DFT results

Formula & Space group & System & Method & Remark & Result & experiment \\
\hline
Ta$_5$Si$_3$N & #193 & substitutional vanadium impurity at the Ta site (17-fold site), with 10% vanadium & r2SCAN & - & density of states within about 0.4 eV of the Fermi level 0.389 states/eV per atom & - \\
Ge5Si2C & Cmm2 & - & rMS-RPBEl & doubtful & density of states within about 0.4 eV of the Fermi level 0.075 states/eV per atom & - \\
In$_3$Al$_2$P$_3$Sb$_2$(11$\bar{2}$0) & #160 & slab thickness = 8.4 Å & HSE06 & - & electron affinity 3.76 eV & - \\
Mg$_2$CdO$_3$ & #9 & neutral H in an interstitial position (H$_{\mathrm{i}}$), 36-atom supercell, referenced to the pure elements & HSE06 & doubtful: it includes the strain energy of another functional's geometry & defect formation energy 1.23 eV & - \\
Sn$_2$PbCdTe$_4$ & #65 & - & r2SCAN & - & energy of mixing from Pb3CdTe4 and Sn3CdTe4 in the Cmmm structure -4.506 meV/atom & - \\
Ti$_3$WRu$_4$ & #166 & - & optPBE-vdW & - & density of states within about 0.4 eV of the Fermi level 1.127 states/eV per atom & - \\
TaNb$_2$Mo$_3$(010) & #38 & slab thickness = 8.0 Å & HSEsol & doubtful: it includes the strain energy of another functional's geometry & surface energy 3.46 J/m² & - \\
Ba$_2$Au$_3$Sn$_4$Ge & #115 & neutral vacant Au site (Va$_{\mathrm{Au}}$) (4-fold site), 30-atom supercell & r2SCAN & - & mean outward shift of the defect site's first shell of neighbours 0.056 Å; largest shift of a host atom 0.161 Å & - \\
TiAl$_2$ & #194 & neutral vacant Ti site (Va$_{\mathrm{Ti}}$), 36-atom supercell & r2SCAN & - & density of states within about 0.4 eV of the Fermi level 0.462 states/eV per atom & - \\
Pd$_2$BiO$_4$ & #2 & - & PBEsol+DMFT & - & largest lasting moment of a d shell in the paramagnet 0.036 μB; largest instantaneous moment of a d shell 1.115 μB & - \\
TiCu$_2$Ga & #225 & substitutional Zn impurity at the Cu site (Zn$_{\mathrm{Cu}}$), substitution level 1/16 & mBEEF & doubtful: it includes the strain energy of another functional's geometry & substitution energy 0.54 eV & - \\
Hf$_3$Si$_2$ & #127 & - & r2SCAN & - & lattice constant a 7.006 Å; lattice constant c 3.655 Å; density 10.95 g/cm³; mean distance to the nearest neighbour 2.622 Å; shortest distance between two atoms 2.450 Å & a = 7, c = 3.671 Å (U3Si2 type), density = 10.92 g/cm³ (U3Si2 type) \\
Cs$_2$TaBr$_6$ & #225 & neutral vacant Ta site (Va$_{\mathrm{Ta}}$), 36-atom supercell & rev-vdW-DF2 & - & density of states within about 0.4 eV of the Fermi level 0.528 states/eV per atom & - \\
Sb$_2$SeTe$_2$ & - & neutral vacant Sb site (Va$_{\mathrm{Sb}}$) (next to 2 Se and 4 Te) in a sheet, 20-atom supercell & r2SCAN & - & height between the outermost atoms 7.719 Å; mean outward shift of the defect site's first shell of neighbours -0.219 Å; largest shift of a host atom 1.725 Å & - \\
hexagonal diamond Si & #194 & substitutional Cd dopant (Cd$_{\mathrm{Si}}$), substitution level 1/48 & PBEsol & doubtful & net spin moment of the cell 0.495 μB; largest spin moment on one atom 0.034 μB & - \\
InAl$_2$NAs$_2$ & #119 & neutral vacant N site (Va$_{\mathrm{N}}$), 30-atom supercell & r2SCAN & doubtful: the moment doesn't fit the electron count, so bands are partly filled on this k-mesh & net spin moment of the cell 0.630 μB; largest spin moment on one atom 0.028 μB & - \\